{"compound": "hydroxylated α-cristobalite SiO₂(101) with 4.9 single silanols per nm²", "system": "reaction O-BCl2* + NH3 → O-BCl(NH2)* + HCl (co-reactant's ligand exchange; following O-H* + BCl3 → O-BCl2* + HCl; the grafted B is bonded to one O of the surface), 1.63 nm² surface cell", "method": "RPBE//r2SCAN+rVV10", "remark": "not checked against measurements", "adsorption energy before reaction (negative if bound) [eV]": -0.96, "reaction energy (from the separated reactants to the separated products, at the best site found) [eV]": -0.37}
{"compound": "Si(111), with one CH3 on each top Si atom", "system": "etch step (*Si)3Si(CH3) + H2O(g) → (*Si)2Si(CH3)(OH) + *SiH (H2O breaking the Si-Si back bond), 1.15 nm² cell", "method": "HSE06-D3(BJ)//r2SCAN+rVV10 with a CCSD(T) cluster correction", "remark": "not checked against measurements", "adsorption energy before reaction (negative if bound) [eV]": -0.09, "reaction energy (from the separated reactants to the product) [eV]": 0.83}